Computed values

[HSE06] CuAu-ordered GaAlAs2 (space group P-4m2), interstitial Si, an ordered alloy: shortest Si–Ga bond length, q = +2 = 2.65 angstrom, shortest Si–As bond length, q = 0 = 2.38 angstrom